Simulation summary

Crystal	System	Method	Remark	Result
amorphous ternary oxide containing indium and gallium in a mole ratio of 1 to 1	H atom (neighbours Ga at 1.58 Å (which has 3 O), In at 2.11 Å (3 O); nearest O at 2.58 and 2.68 Å) at an O vacancy holding one H (charge -1; as H on metal; the missing O was bonded to 2 In and 1 Ga; nearest metals Ga at 1.7 Å, In at 2.3 Å, In at 2.4 Å, Ga at 3.1 Å and In at 3.2 Å)	LAK on r²SCAN geometries	such values missed their lab check, which had only other elements; a learned potential made the glass; metals trap two of the electrons, and in HSE06 such forms are almost never as stable as charge +1	²H quadrupole coupling C_Q (eQV_zz/h) 0.080 MHz; ηQ 0.15
MoO2F* → MoO2* + F* on Mo(110) precovered with 7.1 C/nm²	1.12 nm² of surface per periodic cell	harmonic transition-state theory on r²SCAN+rVV10//rev-vdW-DF2	the same calculation in rev-vdW-DF2 missed its lab check on clean surfaces' barriers; the surface itself rearranges; the layer has a lower arrangement that the search missed; the barrier may be too high, as the path starts above the reactants' lowest state; the search may have missed a lower arrangement of the layer; may include a further rebuilding of the surface; DFT didn't follow the whole path	log₁₀ of the forward rate constant kf (s⁻¹) at 200 °C 6.3; log₁₀ of the forward rate constant kf (s⁻¹) at 300 °C 7.3; log₁₀ of the forward rate constant kf (s⁻¹) at 400 °C 8.0